| Formula | System | Functional | Remark | Fixed-geometry +2 → +1 level above the valence-band edge of 4H-SiC [eV] | Franck-Condon shift in the final state of the +2 → +1 charge transition [eV] | ΔQ = (Σ mi ΔR_i²)^½ between charge states +2 and +1 [amu^½ Å] |
|---|---|---|---|---|---|---|
| interstitial C near the SiO₂/4H-SiC interfaces on both polar faces | 4.5 Å into the amorphous SiO2 from interface 2, the C face, (000-1), of 4H-SiC against SiO2, bonded to 1 O + 1 Si at charge +2, bonded to 1 O + 2 Si at charge -2 | HSE06 | one site in one model; one charge is only metastable; includes a wider rearrangement of the stack; not converged with the cell's size; this method missed its lab check; includes rebonding | 2.95 | 3.02 | 8.1 |